DFT results

With r2SCAN, we obtain for CaMgAg₄Au (I-4m2) a volume per atom of 19.6 Å³/atom.